Within r2SCAN+rVV10, a cubic YB6(111)/hexagonal Na3P(10-10) junction (remark: this method failed a lab check: work of separation) is found to have a separation work of 0.863 J/m2. Within r2SCAN+rVV10, a cubic GaSb(110)/hexagonal SrIn2P2(10-10) junction is found to have a separation work of 0.371 J/m2, a shortest interatomic distance across the interface of 2.75 Å and an interfacial dipole of 1.03 eV. a cubic CsAu(110)/TiO2(110) (P42/mnm) junction was studied in r2SCAN+rVV10, where its separation work equals 0.433 J/m2, its shortest interatomic distance across the interface equals 2.92 Å and its interfacial dipole equals -1.84 eV. Within r2SCAN+rVV10, a B2 ErMg(100)/orthorhombic Co2Si(001) junction, lattice match 3 is found to have a separation work of 4.26 J/m2, a shortest interatomic distance across the interface of 2.59 Å and a work function of ErMg minus that of Co2Si of -1.68 eV.